- rhombohedral CdCl<sub>6</sub>Si (R-3): r²SCAN directionally averaged hole effective mass (harmonic mean) 1.840 m_e